DFT results

r2SCAN meta-GGA run on K2B4O5(OH)4·H2O (space group P-1) finished: hole mass along an axis tilted 7° from [011] = 24 m_0, effective mass of holes at 20° to the a-axis = 36 m_0
r2SCAN+rVV10 run on Cs6MnTe4 (space group P63mc) finished: Js = 0.11 T